First-principles data

compound, space group, case, theory, atomic volume [Å^3/atom]
rhombohedral Ti₃ScSb₄, R3̄m, -, r2SCAN+rVV10, 22.5
triclinic IrAu₃OF₄, P1̄, -, DFT-r2SCAN, 15.0
rhombohedral GaCdAsO, R3̄, -, r2SCAN+rVV10, 21.3
triclinic Bi₄InCuBa₄, P1̄, spin-unpolarized, DFT-r2SCAN, 38.8
MgSO3·5H2O, P-1, -, r2SCAN+rVV10, 8.5
monoclinic Sn₂Si, P2₁/c, -, DFT-r2SCAN, 30.4
MnFeAl2, I4/mmm, -, DFT-r2SCAN, 13.3
triclinic Cu₄MnC₂S₂, P1̄, -, r2SCAN+rVV10, 14.4
hexagonal Ta₅LaN₄, P6₃/mmc, -, DFT-r2SCAN, 13.3
Pa2GeS, P63/mmc, -, DFT-r2SCAN, 23.1
orthorhombic NbAuMnS₄, I222, -, HSE06+D3, 22.6
trigonal Zr₅ScLiS₈, P3₁, -, DFT-r2SCAN, 18.6